{"formula": "CH3F", "sg": "P21/c, No. 14", "xc": "HSE06+D3(BJ)", "computed direct gap Eg,dir [eV]": 8.995}
{"formula": "Cu6Si2O7", "sg": "C2/m, No. 12", "xc": "GW (G₀W₀@r2SCAN)", "computed direct gap Eg,dir [eV]": 1.265}
{"formula": "MgAsP", "sg": "C222", "case": "+2.25% shear strain between [001] and [010]", "xc": "vdW-DF-cx", "computed direct gap Eg,dir [eV]": 1.073}
{"formula": "K2NaLaF6", "sg": "I4/m", "case": "-1.5% biaxial strain in the (001) plane", "xc": "M05", "computed direct gap Eg,dir [eV]": 9.347}